Computed values

formula	functional	Ti Hirshfeld charge (first product) [e]	d(N–H) of the new bond in the second product [Å]	Mayer bond order of the second product's new nitrogen–hydrogen bond	Hirshfeld charge of the nitrogen atom in the second product [e]
gas-phase reaction between Ti(CH₃)Cl₃ and NH₂ yielding Ti(CH₂)Cl₃ and NH₃ by abstraction	ωB97X-D3(BJ)	0.43	1.01	1.00	-0.33